Calculated properties

| compound | space group | system | functional | remark | result |
|---|---|---|---|---|---|
| OH-functionalized Si(111) surface with one group bonded to each top-layer Si | - | band of the Mo-O stretch of O bonded to Mo and Si (mixed with the Si-O stretch of O bonded to Mo and Si; bend of OH bonded to Si; one mode per cell) at the reacting site after the step O-H* + MoO2Cl2 → O-MoO2Cl* + HCl, computational cell 1.2 nm² in area | r²SCAN+rVV10 | an idealized termination; the product may have lower forms | average length of the stretching bonds 1.817 Å; longitudinal interatomic force constant (Cartesian IFC) of the bond 27.1 eV/Å²; portion of the band attributable to the stated motion 34 % |
| O vacancy near the interface of Al₂O₃/SiO₂ on the (001) surface of Si | - | lower Si(001)/a-SiO₂ interface (interface 4), 0.9 Å into the a-SiO₂, site bonded to 2 Si | DFT-HSE06 | one site in one model | total spin magnetisation in charge state +1 1 μ_B; shortest Si–Si internuclear distance across the vacancy with defect charge q = +1 4.05 Å; largest Hirshfeld atomic magnetic moment, on Si, in charge state +1 0.55 μ_B |
| bixbyite In₂O₃ | Ia-3 | Cr_In defect, charge +2, spin 1/2, on the In site with 6 O at a mean 2.19 Å, about C2 symmetry, nucleus: O with 1 Cr at 1.82 Å and 3 In at 2.32 to 2.36 Å, 1.82 Å from the atom with the most spin, mean of 2 alike | r²SCAN on HSE06 geometries | in a test radical the isotropic part was over 25% off the all-electron value | Fermi contact hyperfine coupling a_iso of ¹⁷O -3.03 MHz; axial component of the ¹⁷O hyperfine tensor, (A∥ − A_iso)/2 -8.33 MHz |
| zinc-blende InAs | F-43m | Cd_In defect, -1 charge state, 1 × 10²⁰ defects per cm³, excluding phonon scattering by free carriers | HSE06 (partly with r²SCAN force constants) + T-matrix and Boltzmann transport | the same calculation in r2SCAN missed its lab check on dopants that give free carriers; the defect's scattering is probably a little low | decrease in the lattice contribution to the thermal conductivity at 300 K 17 %; defect contribution to the thermal resistivity at 300 K 7.6 m K/kW |
| (01-12) GaF₃ at the fivefold site | - | reaction Ga* + 3 F* + 2 iPrOH(g) → Ga vacancy + GaF(OiPr)2(g) + 2 HF(g) at a top Ga atom (originally bonded to 5 F), periodic surface cell, 2.01 nm² in area | ωB97M-V//r²SCAN+rVV10 | r2SCAN+rVV10 missed its lab check on which materials etch | ΔE_overall per atom removed 4.91 eV |
| amorphous Ga-Zn oxide (Ga:Zn = 5:1) | - | O atom (bonded to 2 Ga and 1 Zn; 3.17 Å from the defect) at interstitial H (charge -1; as a hydroxyl; nearest metals Zn at 2.3 Å, Ga at 2.3 Å, Ga at 2.4 Å, Ga at 2.7 Å and Ga at 3.0 Å) | HSE06 on r²SCAN geometries | such values missed their lab check; a learned potential made the glass; metals trap two of the electrons; includes a lasting rearrangement of the glass | NQCC C_Q for ¹⁷O 2.78 MHz |
| gallium zinc oxide (amorphous, 2 Ga per 1 Zn) | - | O atom (bonded to 3 Ga; 3.43 Å from the defect) at an O vacancy (charge +2; the missing O was bonded to 3 Ga; nearest metals Ga at 2.5 Å, Ga at 3.3 Å, Zn at 3.3 Å, Zn at 3.4 Å and Ga at 3.5 Å) | LAK on r²SCAN geometries | such values missed their lab check; a learned potential made the glass; includes a lasting rearrangement of the glass | NQCC C_Q for ¹⁷O 6.49 MHz |
| gas-phase dissociation SbMe2(NHtBu)⁺ → SbMe(NHtBu)⁺ + CH3 | - | - | ωB97M-V//ωB97X-D3(BJ) | not checked against measurements | 0 K dissociation energy 1.40 eV |
| (0001) surface of β-Si₃N₄ covered with NH₂ (6.0 nm⁻²) and NH (6.0 nm⁻²) | - | reaction N-H* + SiMe(OMe)3 → N-SiMe(OMe)2* + MeOH (first ligand exchange), simulation box cross-sectional area: 1.50 nm2 | r²SCAN+rVV10 | - | newly formed Si–N bond distance in the final state 1.69 Å |
| zircon (ZrSiO₄) | - | F_O-F_O, charge +1, spin 1/2, about C2 symmetry, nucleus: Zr with 6 O at 2.14 to 2.33 Å and 2 F at 2.32 Å, with the most spin | r²SCAN on HSE06 geometries | hardly checked against measurements for such a metal; this charge is never the stable one; much of the isotropic part may be the PAW potential's error; the isotropic part is numerically unsure by about 3 MHz; the orbital term is left out, and may be large; the isotropic part lacks core polarization; in a test radical the isotropic part was over 25% off the all-electron value | ⁹¹Zr isotropic hyperfine coupling constant 188 MHz |
| amorphous multicomponent oxide with In, Ga and Zn cations in a mole ratio of 1:1:2 | - | In atom (bonded to 6 O; 2.34 Å from the defect) at an O vacancy (charge +2; the missing O was bonded to 2 In and 2 Zn; nearest metals Zn at 1.8 Å, In at 2.3 Å, In at 2.3 Å, Zn at 2.8 Å and Ga at 3.3 Å) | DFT-r2SCAN | not checked against measurements; a learned potential made the glass; without the cell's charged background, about 0.2 eV higher per unit of positive charge; with the core hole its sign may differ | initial-state ΔBE(In 1s) vs. the In mean in the defect-free film 0.67 eV; initial-state ΔBE(In 1s) vs. the same atom without the defect 0.27 eV |
| bare Au(111) surface | - | ordered monolayer of the phosphonic acid C11H25O3P (R-PO(OH)2 → RPO3H* + ½ H2, R = undecyl) | rev-vdW-DF2 | not checked against measurements; without the herringbone reconstruction; a small difference, which magnifies errors | ΔE per added molecule (3.43 → 3.92 molecules/nm², ΔE < 0 favorable) -1.2 eV; ΔE per added molecule (3.92 → 4.58 molecules/nm², ΔE < 0 favorable) -1.6 eV |
| hexagonal AlN (P63mc) with Te substituting for 2.78% of the N atoms (1.3×10²¹ cm⁻³) | - | q = 0 dopants in a periodic supercell, undoped-host r2SCAN lattice parameters, site symmetry C_s, scalar-relativistic | HSE06 on r²SCAN geometries | not checked against measurements; the valence band edge is ill-defined | calculated mean energy of the lowest minority-channel dopant-induced gap band relative to the valence-band maximum 0.32 eV; calculated minimum energy of the lowest spin-minority impurity band in the band gap, measured from the valence band maximum 0.22 eV; calculated E_IB,top − E_VBM for the lowest minority-spin in-gap impurity band 0.58 eV; filling of the lowest minority-spin impurity-derived band between the VBM and CBM 100 %; Te contribution to the lowest impurity band within the band gap, minority-spin channel 46 %; contribution of the neighbors of Te to the lowest minority-spin impurity band in the gap 8 % |
| Ni₂Al₃ | P-3m1 | Cu_Al defect, lowest-energy inequivalent site | optB86b-vdW on r²SCAN geometries | not checked against measurements | defect formation energy of dissolved Cu, chemical potentials fixed by bulk Cu and bulk Al 1.28 eV |
| the aqueous oxidation of the Si-H bond of SiH(SiH3)F-H (a cluster model of silicon) by HO2⁻ | - | 3 further explicit waters, etchant at 1 mol/L, multistep oxidation | ωB97M-V/C-PCM//B3LYP-D4 | this method missed its lab check; the change with temperature is unreliable; probably too high, as this functional overestimates saddles with a long O-O bond | log10 of the per-bond transition state theory rate in s⁻¹ at 80 °C in 1 M etchant 1.3 |
| W₂C | P-31m | vanadium in an interstitial position | PBEsol on r²SCAN geometries | not checked against measurements | E_sol(V) vs. bulk V 3.90 eV |
| the reaction SiCH3* → CH3* + Si* on Mo/Si-terminated tetragonal MoSi2(110) | - | - | rev-vdW-DF2 | this method missed its lab check | E_a from the adsorbed reactant 1.05 eV |
| gallium zinc oxide (amorphous, 1 Ga per 1 Zn) | - | Zn atom (with a share of the trapped electrons; neighbours O at 1.96, 2.01 and 2.13 Å; nearest metal Zn at 2.41 Å; 2.05 Å from the defect) at an O vacancy with one H 2.2 Å away (charge -1; as H on metal; the missing O was bonded to 1 Ga and 3 Zn; the metals nearest to the vacant site are Zn at 1.5 Å, Zn at 1.9 Å, Zn at 2.1 Å, Ga at 2.3 Å and Ga at 3.4 Å) | LAK on r²SCAN geometries | such values missed their lab check; a learned potential made the glass; the structure isn't a minimum in HSE06; metals trap two of the electrons | QCC C_Q for Zn-67 -18.8 MHz; asymmetry parameter η of the electric field gradient tensor 0.70 |
| rearranged form of fluorinated wurtzite ZnO(10-10), with F | - | recoil ejection of ZnF from the surface, kick along the outward normal to the group ZnF as a whole with ligands that it shared with its neighbours, which has 3 Zn-F, 1 Zn-O and 1 F-Zn bonds to the surface and whose Zn lies 1.34 Å below the highest atom, 1.34 nm² cell at 0 K, one trajectory after a recoil of 6.119 eV, the departing fragment being the kicked atoms with any ligands that hung on them, less any that have broken away | r²SCAN molecular dynamics | may be off, as the trajectory didn't conserve energy well | μ of the departing fragment within its integration spheres at 15.28 fs 0.00 μ_B; μ of the departing fragment within its integration spheres at 32.36 fs 0.00 μ_B; μ of the departing fragment within its integration spheres at 53.36 fs 0.00 μ_B; μ of the departing fragment within its integration spheres at 74.36 fs 0.00 μ_B; μ of the departing fragment within its integration spheres at 104.36 fs 0.00 μ_B; μ of the departing fragment within its integration spheres at 146.36 fs 0.00 μ_B |
| amorphous In-Zn oxide (In:Zn = 1:5) | - | Zn atom (bonded to 5 O; to 4 O without the defect; 3.67 Å from the defect) at interstitial H (charge -1; as a hydroxyl; nearest metals Zn at 2.5 Å, Zn at 2.5 Å, Zn at 2.5 Å, Zn at 2.6 Å and Zn at 3.1 Å) | DFT-r2SCAN | such values missed their lab check; a learned potential made the glass; it may ionize in a larger cell; metals trap two of the electrons, and in HSE06 such forms are almost never as stable as charge +1; the sign means little, as η is near 1 | QCC C_Q for Zn-67 13.0 MHz; asymmetry parameter η of the electric field gradient tensor 0.99 |
| AlN(10-10) (clean surface) | - | F atom (bonded to Al of the surface; the higher in binding energy of 2 such) of reacted hexafluorobutadiene (split into 3 × F (on Al) and C4F3 (on Al and N)), 1.08 nm⁻² coverage | HSE06 ΔSCF on r²SCAN+rVV10 geometries | its lab check passed, but had no case like this; other products may be lower | BE(F 1s) relative to E_vac of the surface prior to adsorption (single-line experimental calibration) 689.07 eV |
| clean Cu(111) surface | - | band of the symmetric Si-C stretch of CH3 bonded to Si (one mode per cell) at the reacting site after the step SiMe3(NMe2) → SiMe3* + NMe2*, computational cell 0.9 nm² in area | DFT-PBEsol | the product may have lower forms | average length of the stretching bonds 1.898 Å |
| F-substituted a-HfO₂ that started with 6.7 OH per nm², with 1.7 F per nm² replacing OH | - | recoil ejection of HfF from the surface, surface-normal impulse toward the vacuum on all of HfF, linked to the slab by 5 Hf–O bonds, its Hf located 3.22 Å below the uppermost atom, 1.19 nm² cell at 0 K | HSE06 on r²SCAN geometries | not checked against measurements; a learned potential made the glass | E_removal (neutral HfF to infinite separation, unrelaxed) 19.84 eV |
| (2×1)-O phase on Mo(110), with half a monolayer of O in threefold hollow sites | - | one impact of a neutral 50 eV Ar atom, incident at 30° from the normal, on a line that passes 0.18 Å from Mo at the top and 1.82 Å from O 1.1 Å above the top, slab at 0 K | r²SCAN molecular dynamics | one trajectory, not a mean | final E_k(remaining atoms) at t = 555 fs 6.36 eV; net potential energy gained by the end of the 555 fs simulation 6.85 eV; E_diss (damping into the surrounding solid, end of the 555 fs run) 25.17 eV |
| Ti at the Σ5 (210)[001] symmetric tilt grain boundary in fcc Al | - | substituting for Al, 2.8 solute atoms per nm² | PBEsol + Landauer transport | the same calculation in r2SCAN missed its lab check on pure metals' clean boundaries; may not be converged | ΔRA relative to the clean boundary 0.26 fΩ m²; specific resistance 0.646 fΩ m²; ⟨R⟩, average electron reflection probability 49.0 %; area-normalized Landauer conductance 0.7597 ×10¹⁵ S/m² |
| gaseous ScCp2H | - | name: bis(cyclopentadienyl)hydridoscandium | ωB97M-V//ωB97X-D3(BJ) | - | E(cation, rearranged minimum) − E(cation, neutral geometry) -1.70 eV |
| diamond-cubic Ge | Fd-3m | Au_Ge defect, experimental lattice constants, q = -1 | DFT-r2SCAN | such values missed their lab check; the ground state's spin is unsure; one k-point can split like atoms by about 0.3 eV | initial-state Ge 2p core-level binding-energy shift relative to the perfect crystal (single atom 2.4 Å from the defect center, lower value of the 2 inequivalent sites at that distance) -0.77 eV; initial-state Ge 2p core-level binding energy shift relative to the pristine crystal, averaged over 2 atoms at 2.4 Å from the defect center (higher value of 2 inequivalent site types at that distance) -0.60 eV; Ge 2p XPS binding energy shift from the pristine host (initial-state approximation, one atom 2.5 Å away from the defect center) -0.22 eV; initial-state contribution to the Ge 2p XPS binding-energy shift from the pristine crystal, averaged over 4 atoms 3.9 Å from the defect centre -0.16 eV; initial-state Ge 2p core-level binding-energy shift relative to the perfect crystal (single atom 4.0 Å from the defect center, lower value of the 2 inequivalent sites at that distance) -0.39 eV; initial-state Ge 2p core-level binding energy shift relative to the pristine crystal, averaged over 4 atoms at 4.0 Å from the defect center (higher value of 2 inequivalent site types at that distance) -0.33 eV |
| bare (100)-oriented TiN surface | - | ordered monolayer of the carboxylic acid C12H25NO2 (R-COOH → RCOO* + ½ H2, R = 11-aminoundecyl), 2-molecule cell, 4.48 molecules/nm² | rev-vdW-DF2 | this kind of calculation missed its lab check; such tilts were far too large | average chain tilt angle with respect to the surface normal 38 ° |
| wurtzite-structure BeO with 16.7% of its cation sites occupied by Zn | - | stress-free, single Be₄₀Zn₈O₄₈ special quasirandom structure, lowest-barrier path found without constraints for polarization reversal in 48 formula units | DFT-r2SCAN | not checked against measurements | activation barrier for ferroelectric switching 55.9 meV per formula unit |
| 4H-SiC | - | Sc_Si-Ti_Si, 4H polytype, charge 0, spin 1/2, on the quasi-cubic site of Si and the quasi-cubic site of Si, about C1 symmetry, nucleus: Si with 4 C at 1.87 to 1.88 Å, 1.87 Å from the atom with the most spin | DD-PBE0 on HSE06 geometries | - | net unpaired spin inside the atomic Voronoi polyhedron 0.003 electrons |
| arsenic vacancy near the HfO₂/GaAs(110) interface | - | d = 0.9 Å from interface 1 on the GaAs side, upper GaAs (110) face contacting HfO₂, 3×Ga + 1×Hf coordination | DFT-HSE06 | one site in one model; includes a wider rearrangement of the stack; not converged with the cell's size; this method missed its lab check | (+1/-1) charge transition level above the VBM of GaAs 0.67 eV; energy from the +1/-1 defect transition level up to the GaAs CBM 0.58 eV; (+1/-1) charge transition level above the VBM of amorphous HfO₂ 4.15 eV; (+1/-1) charge transition level below the CBM of amorphous HfO₂ 1.40 eV |
| amorphous In-Ga oxide (In:Ga = 1:5) | - | Ga atom (bonded to 4 O at 1.86 to 1.87 Å), defect-free, quenched sample 8 | DFT-r2SCAN | such values missed their lab check; a learned potential made the glass | C_Q(⁷¹Ga) -15.4 MHz; asymmetry parameter η of the electric field gradient tensor 0.37 |